[r2SCAN] Nb9Ni59Ti25Zr7 metallic glass (remark: a learned potential made the glass; this method failed its lab check): total thermal conductivity (600 K) = 8.94 W/(m K)
[r2SCAN] amorphous Ni50B38Ta12 (remark: a learned potential made the glass; this method failed its lab check): total thermal conductivity (600 K) = 8.76 W/(m K)
[r2SCAN] amorphous Ca70La30 (remark: a learned potential made the glass; some cells are partly ordered; this method failed its lab check): total thermal conductivity (600 K) = 9.27 W/(m K)
[r2SCAN] Mo0.6W0.4 metallic glass (remark: a learned potential made the glass; some cells are partly ordered; this method failed its lab check): total thermal conductivity (600 K) = 14.3 W/(m K)